Computed values

HSE06 predicts that Oᵢ–V(Ge) in diamond-cubic Ge (at the measured lattice, charge -1, spin 1/2, about Cs symmetry, nucleus: Ge with 4 Ge at 2.45 to 2.48 Å, 6.5 Å from the atom with the most spin) (remark: probably depends on the cell's size; sensitive to the k-mesh; the isotropic part lacks core polarization) has a smallest-magnitude principal value of the ⁷³Ge hyperfine tensor of -12.5 MHz, an intermediate-magnitude principal value of the ⁷³Ge hyperfine tensor of -12.9 MHz and a germanium-73 hyperfine interaction along the principal axis of strongest coupling of -14.6 MHz.
HSE06 gives V(Si)–C(Si) in zincblende SiGe (F4̄3m, #216) (an ordered alloy, charge +1, spin 1/2, about Cs symmetry, nucleus: Ge with 3 Si at 2.40 to 2.43 Å, 4.16 Å from the atom with the most spin) (remark: sensitive to the k-mesh; the isotropic part lacks core polarization) a smallest-magnitude principal value of the ⁷³Ge hyperfine tensor of -63.1 MHz, an intermediate-magnitude principal value of the ⁷³Ge hyperfine tensor of -64.0 MHz and a germanium-73 hyperfine interaction along the principal axis of strongest coupling of -91.8 MHz.